Simulation summary

the (100) PdNiGeSi surface [Pmn21] (10.0 Å thick film) was studied in r2SCAN, where its surface energy equals 1.41 J/m².

Within HSE06, the (100) surface of AlBP2 [Pmn21] (8.6 Å film) is found to have a surface energy of 0.63 J/m².